Calculated properties

Q: What does evGW@r2SCAN give for HfZr2TiO8 (C222)?
A: The computed lowest direct bandgap is 5.901 eV.